Calculated properties

Within RPBE-D3//r2SCAN+rVV10, H₂O on a-SiO₂ with 4.1 F per nm² (molecularly adsorbed at 0.69 per nm²) (remark: not checked against measurements; one small patch, and a learned potential made the glass; the surface is metastable, as it has a lower form) is found to have an adsorption energy (negative if bound) of -0.30 eV.